First-principles data

* Ni5AgSe8 (I-4m2), neutral antisite Ag on the Ni sublattice (6-fold site), 28-atom cell, from the pure elements: r2SCAN+rVV10 ΔEf 1.62 eV
* Al4CuCo2Ru (R-3m), neutral Cu vacancy, 32-atom cell: DFT (r2SCAN) electronic DOS in a window of about ±0.4 eV centered on the Fermi energy 0.510 states/eV per atom